First-principles data

- Y$_2$PbI$_2$ in R-3m: r2SCAN+rVV10 E$_f$ -1.26 eV/atom
- MgAlSiN3 in Cc: HSE calculated E$_g$ (direct) 5.20 eV
- Ni$_3$LiNa$_2$O$_6$ in P-1: r2SCAN+U+rVV10 ρ$_{calc}$ 4.83 g/cm^3, decomposition energy (negative if stable) 22 meV atom⁻¹
- Ga$_3$PSe$_3$ in Pmn2$_1$: r²SCAN magnetic moment per atom 0.00 μB/atom
- (110)-oriented Ni$_{19}$Y$_3$B$_{10}$ surface in C2/m, non-spin-polarized: r²SCAN E$_{vac}$ − E$_F$ 3.86 eV
- B20 PtAl in P213, (201) surface: r²SCAN surface energy 1.79 J/m²
- Ca$_3$As$_4$ in Fdd2: DD-r2SCANH with spin-orbit coupling calculated bandgap energy 1.03 eV
- CaCN$_2$ in R-3m: r2SCAN+U, scaled to measurement r²SCAN+U emission energy E$_{em}$ of Mn²⁺ 1.88 eV
- Ni$_8$Zr$_3$Mg in R3m: r²SCAN magnetic moment per atom 0.00 μB/atom
- Bi$_4$Pt$_3$Te$_2$ in P3: r2SCAN+rVV10 magnetic moment per atom 0.00 μB/atom
- Ba$_4$SbCl$_5$ in Immm: r²SCAN magnetic moment per atom 0.00 μB/atom
- ZnBa$_3$Ge$_2$ in Pnma: r²SCAN calculated bandgap energy 0.00 eV
- Hf$_5$N$_4$ in R-3m: r²SCAN E$_f$ -1.71 eV/atom
- Al$_5$Pd$_3$Pr$_2$ in Ibam: r²SCAN (remark: 4f moments left out) magnetic moment per atom 0.00 μB/atom
- (131)-oriented Sn$_3$CuSr surface in Cmmm: RPBE RPBE molecular adsorption energy of NH$_3$ -0.57 eV
- In$_7$BiAs$_8$S$_{32}$ in I-4: HSEsol average volume per atom 25.8 Å^3/atom
- Ru$_3$Ge in P4/mmm, elements: metals: GGA-PBEsol formation energy of the most stable exchange antisite pair -0.36 eV
- BiSc3Te2 in R-3m: r2SCAN+rVV10 ρ$_{calc}$ 6.40 g/cm^3, decomposition energy (negative if stable) 4 meV atom⁻¹, cohesive energy 4.57 eV/atom, density of states at the Fermi energy 0.45 per eV per atom
- Ce$_4$AsS$_3$ in I4/mmm: GGA-PBEsol (remark: the magnetic order is undecided) largest local moment 0.37 μ_B, magnetization 0.00 T, abs((N_↑ − N_↓)/(N_↑ + N_↓)) at E$_F$ 0.00 %, energy change from FM to the most stable non-FM ordering 0.0 meV per magnetic atom
- SrZn2O3 in Immm: HSE calculated bandgap energy 2.98 eV
- (01-15)-oriented Ni$_4$SrO$_8$ surface in R-3m: r2SCAN+U surface energy 0.87 J/m²
- (001)-oriented In$_8$AgLa$_2$ surface in P4/mmm: r²SCAN E$_{vac}$ − E$_F$ 4.11 eV
- (100)-oriented SnPb$_7$Te$_8$ surface in Fm-3m: the study of adsorption in HSE06 (starting from r2SCAN+rVV10's structures) (remark: on one of two sides that nearly tie) HSE06 adsorption energy of S 1.09 eV, difference in adsorption energies (O minus S) at the HSE06 level 1.10 eV
- (110)-oriented WBi$_2$O$_6$ surface in Aea2: r²SCAN (remark: a learned potential puts a cut that couldn't be used 0.12 J/m² lower) depth of the conduction band minimum below the vacuum level in semilocal DFT 3.47 eV, VBM depth below vacuum (semi-local functional) 6.21 eV